Simulation summary

With DFT-HSE06, we obtain for Al3AsP2 (space group Cmc21) a theoretical least direct gap of 2.88 eV.
With DFT-PBE, we obtain for tetragonal Al3 Fe7 V2 (space group No. 139) a largest atomic moment of 2.41 μB, a magnetisation of 0.26 T, a size of the spin polarisation at Fermi level of 72 % and a lead of parallel spins over the best other order of 2 meV per magnetic atom.
Calculations on tetragonal Br1 Lu1 O1 (space group No. 129) with DFT-HSE06 yield a theoretical least direct gap of 5.56 eV.
Calculations on rhombohedral Al1 K1 O4 Si1 (space group No. 146) with DFT-r2SCAN yield a theoretical band gap of 5.23 eV.
Calculations on Ca2BrCl3 (space group Pn-3m) with DD-r2SCANH with spin-orbit coupling yield an excess of the least direct gap over the band gap by DD-r2SCANH of 0.00 eV.
Calculations on tetragonal Fe1 Nb1 O6 V1 (space group No. 102) (element: Li) with r2SCAN+U yield a mean voltage of filling it with Li of 2.31 V and a capacity on filling it with Li of 173 mAh/g.
Calculations on monoclinic Cl6 Cu1 Rb2 V1 (space group No. 12) with r2SCAN+rVV10 yield an energy of formation of -1.78 eV per atom.
With DFT-r2SCAN, we obtain for hexagonal Au2 La1 (space group No. 189) (spin polarisation off) a volume of 23.8 Å³ per atom.
Calculations on triclinic Cu1 F4 Mn1 (space group No. 2) with r2SCAN+U yield a density of 4.69 g/cm³ and an energy above competing phases of 28 meV/atom.
Calculations on monoclinic I4 Nb2 O3 (space group No. 5) with HSE06+D3 yield a theoretical least direct gap of 1.46 eV, a theoretical band gap with spin-orbit coupling of 1.34 eV, a density of 5.14 g/cm³ and an energy above competing phases of 40 meV/atom.
With DFT-r2SCAN, we obtain for cubic Np1 Te1 (space group No. 225) an energy of formation of -1.33 eV per atom.
With r2SCAN+rVV10, we obtain for hexagonal Ag1 K1 Se1 (space group No. 187) a net moment of 0.00 μB per atom.